{"formula": "Ag5 S6 Sc1 Sr2", "sg": "C2/m", "xc": "r2SCAN meta-GGA", "modulus of rigidity [GPa]": 19, "Young's modulus of elasticity [GPa]": 52}
{"formula": "Br1 H1 O1 Sn1", "sg": "C2/m", "xc": "an optimally tuned hybrid with spin-orbit coupling", "computed E_g [eV]": 3.47}
{"formula": "Sc3Hf3N5", "sg": "C2/m", "case": "(20-1) surface", "xc": "r2SCAN meta-GGA", "surface energy per unit area [J/m^2]": 1.60}
{"formula": "GaMo4Se8", "sg": "F-43m", "xc": "r2SCAN meta-GGA", "volumetric mass density [g/cc]": 6.69, "formation energy ΔE_cp relative to the most competing phases [meV per atom]": 15, "cohesive energy E_c [eV/atom]": 4.21}
{"formula": "wolframite-type ZnMoO4", "xc": "the Bethe-Salpeter equation (on r2SCAN's bands)", "lowest singlet exciton binding energy from the Bethe–Salpeter equation [eV]": 0.405, "singlet–triplet exchange splitting of the lowest exciton [meV]": 126.3, "oscillator strength f of the lowest-energy bright exciton, maximized over light polarization [per nm³]": 1.6, "total oscillator strength of the lowest bright exciton [per nm³]": 0.54, "splitting between the lowest singlet and the first non-dark singlet [meV]": 0.000, "splitting between the lowest singlet and the lowest bright exciton [meV]": 0.000}
{"formula": "K2 O9 Si4", "sg": "P-1", "measured": "K2 O9 Si4 (phase not stated): density = 2.335 g/cm³", "xc": "r2SCAN meta-GGA", "volumetric mass density [g/cc]": 2.35, "formation energy ΔE_cp relative to the most competing phases [meV per atom]": -4, "cohesive energy E_c [eV/atom]": 5.92}
{"formula": "Ca1 Nb2 O4", "sg": "Pbcm", "xc": "PBE0", "computed E_g [eV]": 2.83}
{"formula": "(1 2 0) Al1 Ba2 Ge2 surface", "sg": "Ibam", "xc": "r2SCAN meta-GGA", "vacuum work function [eV]": 2.27}
{"formula": "Hg1 Mg2 Te3", "sg": "Cc", "xc": "r2SCAN meta-GGA", "ε_∞ (r2SCAN)": 6.61}
{"formula": "Ba1 O4 Sn3", "sg": "P-62c", "xc": "the Bethe-Salpeter equation (on r2SCAN's bands)", "lowest singlet exciton binding energy from the Bethe–Salpeter equation [eV]": 0.192, "splitting between the lowest singlet and the lowest bright exciton [meV]": 0.000, "splitting between the lowest singlet and the first non-dark singlet [meV]": 0.000, "total oscillator strength of the lowest bright exciton [per nm³]": 0.53, "oscillator strength f of the lowest-energy bright exciton, maximized over light polarization [per nm³]": 0.8, "singlet–triplet exchange splitting of the lowest exciton [meV]": 102.4}
{"formula": "O7 Pb1 Ti3", "sg": "P21/m", "xc": "an optimally tuned hybrid with spin-orbit coupling", "computed E_g [eV]": 3.48}
{"formula": "Ag2ZnGeTe4", "sg": "I-4", "xc": "r2SCAN+rVV10", "atomic volume [Å^3/atom]": 30.0}
{"formula": "Gd2Mn2C3", "sg": "C2/m", "case": "double counting: fixed, bands: pbesol, kelvin: 600", "xc": "PBEsol+DMFT at 600 K with a fixed double counting", "relative change in resistivity for a tenfold reduction in the assumed scattering rate [%]": 68}
{"formula": "chalcopyrite-type ZnGeP2", "xc": "AMSET without the carriers' screening of phonons (r2SCAN's bands fitted to HSE06's, with spin-orbit coupling)", "AMSET-calculated hole mobility μ_h at 600 K [cm²/(V s)]": 115, "AMSET thermopower at 600 K for 10¹⁹ cm⁻³ hole doping [uV/K]": 410, "hole mobility μ_h at 600 K along the second-highest-mobility axis (AMSET) [cm²/(V s)]": 110, "polar optical phonon scattering rate of holes in the pure crystal at 600 K [per ps]": 29.1, "polar optical phonon (POP) fraction of intrinsic hole scattering at 600 K [%]": 86, "p-type conductivity at p = 10¹⁹ cm⁻³ and 600 K (AMSET) [S/cm]": 106}
{"formula": "(0 1 1) Nb2 Ni1 Si2 surface", "sg": "Immm", "case": "NSP calculation", "xc": "r2SCAN meta-GGA", "surface energy per unit area [J/m^2]": 2.50}
{"formula": "columbite-type NiV2O6", "xc": "r2SCAN+U", "volumetric mass density [g/cc]": 4.81, "formation energy ΔE_cp relative to the most competing phases [meV per atom]": 7}
{"formula": "S1 Sb3 Te2", "sg": "P-3m1", "xc": "vdW-DF-cx", "atomic volume [Å^3/atom]": 29.3}
{"formula": "Ga1 Sn2 Y5", "sg": "I4/mcm", "xc": "r2SCAN, for the best-conducting or the mean polarisation", "remark": "above a zero of ε1 at 0.80 eV that is too damped to count", "first plasmon energy E_p (best-conducting or mean polarisation) [eV]": 13.59}
{"formula": "(0 1 2) Al2 Ca1 S4 surface", "sg": "Fddd", "xc": "r2SCAN meta-GGA", "surface energy per unit area [J/m^2]": 0.51}
{"formula": "Dy2O2(CN2)", "sg": "P-3m1", "xc": "HSE06 hybrid DFT", "HSE06 BTE lattice thermal conductivity κ_L in the best-conducting direction at 300 K [W/m·K]": 9.76}
{"formula": "half-Heusler TiNiSn", "case": "temperature: 300, grain: 1", "measured": "thermal conductivity = 7 W/(m K) (half-Heusler, 298 K, cast, total)", "xc": "r2SCAN+rVV10", "c-axis κ_lat at 300 K from first-principles Boltzmann transport (r²SCAN) [W/m·K]": 18.59}
{"formula": "Ga2 Ni1 Se4", "sg": "P-3m1", "xc": "r2SCAN meta-GGA", "formation energy per atom [eV/atom]": -0.62}
{"formula": "MgAg6Sn", "sg": "P-6m2", "xc": "r2SCAN meta-GGA", "width of the hyperbolic energy window [eV]": 0.00, "chroma C*": 11, "lightness L*": 91, "CIELAB red–green component": -6, "color coordinate b*": 8.9, "smallest principal plasma frequency ħω_p [eV]": 6.62}
{"formula": "Be3 Ni1 Ti2", "sg": "R-3m", "xc": "r2SCAN meta-GGA", "maximum magnetic moment on an individual atom [μB]": 0.74, "magnetisation μ_0M [T]": 0.35, "abs((N_↑ − N_↓)/(N_↑ + N_↓)) at E_F [%]": 27, "min(E_non-FM) − E_FM [meV per magnetic atom]": 32}